RPBE on rescaled r2SCAN geometries gives a freestanding [21̄1̄0]-oriented nanowire, 0.47 nm in diameter, of palladium silicide (Pd₂Si) in P6̄2m, hexagonal (8 atoms per repeat, as Pd5Si3) (remark: not checked against measurements; partly reconstructed from the ideal cut) an excess energy with respect to bulk at 0 K with diamond-cubic silicon as the reference for surplus atoms of 1.010 eV/atom and an excess energy per unit nominal surface area at 0 K with diamond-structure silicon as the reference for surplus atoms of 1.31 J/m^2.
r2SCAN+rVV10 predicts that Auᵢ in α-stannous oxide has a Q_Bader(Au), q = +1 of -0.71 e.
rev-vdW-DF2 gives free-standing 2H-WSe₂ ML with Zr at one W site and an H atom adsorbed beside it (remark: the same atoms are lower as another defect; a lower bound, as the guest's own compounds aren't counted; not checked against measurements) a neutral defect formation energy under W-rich conditions, with Zr referenced to hcp Zr and H to H₂ gas of -0.50 eV and a neutral defect formation energy under Se-rich conditions, with Zr referenced to hcp Zr and H to H₂ gas of -1.98 eV.
ωB97M-V//ωB97X-D3(BJ) gives the gas-phase dissociation Ge(NMe2)4⁺ → Ge(NMe2)3⁺ + NMe2 (remark: not checked against measurements) a fragmentation energy at 0 K of 1.52 eV.
RPBE on rescaled r2SCAN geometries gives N trapped at a vacancy in Pd in Fm-3m (N next to 5 Pd) (remark: not checked against measurements; run without spin, though r2SCAN would give the crystal moments) an interstitial N–vacancy binding energy without zero-point correction (positive = attractive) of 0.33 eV and a N–vacancy binding energy (relative to interstitial N, positive for attraction, with r2SCAN ZPE correction) of 0.35 eV.
r2SCAN gives Au_{Ga} in IGZO (InGaZnO₄) in P2/m, monoclinic (with its cations ordered, in its lowest form at each charge) (remark: not checked against measurements) a charge-state +1 relaxation volume, Fermi level pinned to the valence band edge of 9.6 Å^3 and a relaxation volume in charge state +1 with the Fermi level at the conduction band minimum of 12.7 Å^3.
transition-state theory on HSE06-D3(BJ)//r2SCAN+rVV10 gives the reaction OH* + BuSH → SBu* + H2O (BuSH = butanethiol) on Cu2O(100) with 5.6 bridging OH per nm² (a model of copper's native oxide) (1.43 nm² cell, gas at 10 Pa) (remark: r2SCAN+rVV10 missed its lab check on sticking probabilities) a log10 of the site-normalised net rate (s⁻¹) at 150 °C, parallel reactions not considered of 1.4, a log10 of the site-normalised net rate (s⁻¹) at 250 °C, parallel reactions not considered of 1.0, a log10 of the site-normalised net rate (s⁻¹) at 350 °C, parallel reactions not considered of 0.7 and a log10 of the site-normalised net rate (s⁻¹) at 450 °C, parallel reactions not considered of 0.6.
DD-PBE0 on HSE06 geometries predicts that Ni_{Hf} in baddeleyite-type hafnium dioxide (charge -1, spin 1/2, about C1 symmetry, nucleus: Hf with 7 O at 2.04 to 2.25 Å, 3.78 Å from the atom with the most spin) (remark: the ground state is unsure) has a Voronoi atomic spin population ρ of -0.001 electrons.